DFT (r2SCAN) gives Ca₂Zn₃Al₆ (#189) an energy of formation of -0.27 eV/atom.

DFT (r2SCAN) gives PbMg₂O₄ (#74) an energy of formation of -2.09 eV/atom.